Ag2CuAl2 in C2/m was studied in PBEsol, where its lattice constant a equals 8.707 Å, its lattice constant b equals 3.794 Å, its lattice constant c equals 6.243 Å, its density equals 7.428 g/cm³, its mean distance to the nearest neighbour equals 2.690 Å and its β of the conventional cell equals 133.7 °.
Ba₃TaSe₆ in #12 was studied in LDA, where its volume equals 29.9 Å³ per atom.
Within HSE06, TaRh₂Al in #123 (uniaxial strain ∥ [110]: -3%) is found to have a theoretical band gap of 0.00 eV.
Within r2SCAN, Hf₂FePdP₂ in #115 is found to have an elastic Debye temperature of 340.1 K.
Within rVV10, Bi4As2S3 in P-3m1 is found to have a bulk modulus of 45 GPa.
Within MACE-MPA-0 (machine-learned potential), In₃Al₂BP₆ in #156 (remark: without LO-TO splitting) is found to have a highest zone-center phonon frequency of 587 cm⁻¹.
Within r²SCAN+rVV10, FeSn₂ (iron distannide) in #70 is found to have a spin polarisation near the Fermi level of -19.76 % and a largest spin moment on one atom of 2.634 μB. In the lab, FeSn2 (C16 (CuAl2 type), I4/mcm) shows an ordered moment of 1.64 μB (for Fe, 5 K).
Within LDA, ZrPt₃ in #139 (constrained to the ZrAl₃ lattice) is found to have a density of states within about 0.2 eV of the Fermi level of 0.483 states/eV per atom and a mean Fermi velocity of 4.550 10⁵ m/s.
Within r2SCAN, Hg₇S₂Te₅ in #160 (pressure: 1 GPa) is found to have a change in volume of -2.173 %.
Within PBEsol, Li₂Sn₃SiTe₆ in #12 is found to have a formation energy of -0.37 eV per atom.
HfVSb in #139 was studied in PBEsol, where its bulk modulus equals 136 GPa.
Within PBEsol, Na₂AgAuTe₂ in #187 is found to have a density of states within about 0.2 eV of the Fermi level of 0.029 states/eV per atom, a shear modulus (Hill average) of 12.44 GPa, a Young's modulus (Hill average) of 33.23 GPa, an elastic constant C11 of 97.94 GPa, an elastic constant C12 of 66.64 GPa and an elastic constant C13 of 13.62 GPa.